First-principles data

CsS$_{3}$Si [P$\bar{1}$]
functional: BLYP
calculated band gap E$_{g}$: 2.3 eV

NbSi$_{2}$Ti$_{2}$ [P4/mbm], uniaxial [110] strain of +1.5%
functional: HSE12s+SOC
calculated band gap E$_{g}$: 0.0 eV